Formula  Space group  System  Method  Remark  Result
Pb$_2$HgSeTe$_2$  P1, #1  -  PBEsol  doubtful: the gap is so narrow that the bands may be crossed or inverted  calculated band gap 0.10 eV
Sr$_2$PtPd$_3$  R-3m, #166  (10-10)-plane biaxial strain: +1.6%  r²SCAN  -  lowest optical phonon at the zone centre (negative if imaginary) 76.48 cm⁻¹
Zr2AuC  P63/mmc  -  PBEsol  -  bulk modulus 159 GPa
SiSSe  Ima2, #46  (010) in-plane biaxial strain of +2%, no out-of-plane cell relaxation  B1WC  -  calculated smallest direct gap 3.887 eV